First-principles data

*CH3OH → *CH3O + *H on C6H6*-precovered Mo(321), 1.2 C6H6* nm⁻², cell cross-section 1.67 nm^2 | rev-vdW-DF2 (remark: this method missed its lab check on clean surfaces' barriers; any barrier to entering the layer is left out) | apparent activation energy relative to the gas-phase reactant: -0.66 eV